Task: estimate the G0W0@r²SCAN result for antifluorite Na2S.
Answer: calculated E_g,dir − E_g (G0W0, no excitonic effects) 0.00 eV

Q: What does G0W0@r²SCAN give for cubic NaAsF6 (space group Fm-3m, no. 225)?
A: The calculated E_g,dir − E_g (G0W0, no excitonic effects) is 0.00 eV.

Q: What does G0W0@r²SCAN give for tetragonal RbMgP (space group P4/nmm, no. 129)?
A: The calculated E_g,dir − E_g (G0W0, no excitonic effects) is 0.07 eV.

Q: What does G0W0@r²SCAN give for Mg7Si2O8(OH)6 phase A?
A: The calculated E_g,dir − E_g (G0W0, no excitonic effects) is 0.12 eV.

Q: What does G0W0@r²SCAN give for monoclinic ordered Li2Zr0.5Ti0.5O3 (space group C2, no. 5)?
A: The calculated E_g,dir − E_g (G0W0, no excitonic effects) is 0.07 eV.

Task: estimate the G0W0@r²SCAN result for tetragonal NaAg2TaTe4 (space group P-42m, no. 111).
Answer: calculated E_g,dir − E_g (G0W0, no excitonic effects) 0.20 eV

Task: estimate the G0W0@r²SCAN result for Sr2BN2I (space group P-6m2).
Answer: calculated E_g,dir − E_g (G0W0, no excitonic effects) 0.44 eV

Task: estimate the G0W0@r²SCAN result for monoclinic BaH(NH2) (space group P21/m, no. 11).
Answer: calculated E_g,dir − E_g (G0W0, no excitonic effects) 0.00 eV

Q: What does G0W0@r²SCAN give for alpha-BeSO4?
A: The calculated E_g,dir − E_g (G0W0, no excitonic effects) is 0.22 eV.

Q: What does G0W0@r²SCAN give for orthorhombic BaSi6ON8 (space group Pnnm, no. 58)?
A: The calculated E_g,dir − E_g (G0W0, no excitonic effects) is 0.12 eV.

Q: What does G0W0@r²SCAN give for trigonal Rb2PtC2 (space group P-3m1, no. 164)?
A: The calculated E_g,dir − E_g (G0W0, no excitonic effects) is 0.00 eV.

Q: What does G0W0@r²SCAN give for orthorhombic Rb2S3 (space group Cmc21, no. 36)?
A: The calculated E_g,dir − E_g (G0W0, no excitonic effects) is 0.05 eV.

Q: What does G0W0@r²SCAN give for InBr (space group Cmcm)?
A: The calculated E_g,dir − E_g (G0W0, no excitonic effects) is 0.42 eV.

Task: estimate the G0W0@r²SCAN result for LiZn2InSe4 (space group I-4).
Answer: calculated E_g,dir − E_g (G0W0, no excitonic effects) 0.00 eV

Task: estimate the G0W0@r²SCAN result for K2NaAlF6 (space group Fm-3m).
Answer: calculated E_g,dir − E_g (G0W0, no excitonic effects) 0.00 eV

Task: estimate the G0W0@r²SCAN result for tetragonal Li2BaSnS4 (space group I-42m, no. 121).
Answer: calculated E_g,dir − E_g (G0W0, no excitonic effects) 0.00 eV

Task: estimate the G0W0@r²SCAN result for orthorhombic BaSe (space group Cmcm, no. 63).
Answer: calculated E_g,dir − E_g (G0W0, no excitonic effects) 0.00 eV

Q: What does G0W0@r²SCAN give for monoclinic ordered CaGe0.5Si0.5N2 (space group Pc, no. 7)?
A: The calculated E_g,dir − E_g (G0W0, no excitonic effects) is 0.00 eV.

Task: estimate the G0W0@r²SCAN result for H2SiO2 (space group Im-3).
Answer: calculated E_g,dir − E_g (G0W0, no excitonic effects) 0.00 eV

Q: What does G0W0@r²SCAN give for monoclinic NbO(PO4) (space group C2, no. 5)?
A: The calculated E_g,dir − E_g (G0W0, no excitonic effects) is 0.24 eV.

Task: estimate the G0W0@r²SCAN result for NaLiS (space group P4/nmm).
Answer: calculated E_g,dir − E_g (G0W0, no excitonic effects) 0.00 eV

Task: estimate the G0W0@r²SCAN result for rock-salt SrSe (space group Fm-3m, no. 225).
Answer: calculated E_g,dir − E_g (G0W0, no excitonic effects) 0.60 eV

Task: estimate the G0W0@r²SCAN result for orthorhombic La2NbSiN5 (space group Ima2, no. 46).
Answer: calculated E_g,dir − E_g (G0W0, no excitonic effects) 0.10 eV

Q: What does G0W0@r²SCAN give for Ca2ZrSi4O12 (space group P21/m)?
A: The calculated E_g,dir − E_g (G0W0, no excitonic effects) is 0.19 eV.